DFT results

| Compound | Case | Theory | Remark | Vertical charge transition level above the VBM of amorphous Al₂O₃ (charge +1 → 0) [eV] | E_rel (q: +1 → 0, after the vertical transition) [eV] | Vertical charge transition level above the VBM of amorphous Al₂O₃ (charge 0 → +1) [eV] | E_rel (q: 0 → +1, after the vertical transition) [eV] | ΔQ = (Σ mi ΔR_i²)^½ between charge states +1 and 0 [amu^½ Å] |
|---|---|---|---|---|---|---|---|---|
| an O vacancy near the interface of amorphous Al2O3 on amorphous SiO2 | 4.4 Å into the amorphous Al2O3 from interface 1, at a site bonded to 3 Al | HSE06 | one site in one model; a metastable level; includes a wider rearrangement of the stack; this method missed its lab check; includes rebonding | 5.43 | 1.99 | 0.68 | 2.75 | 19.2 |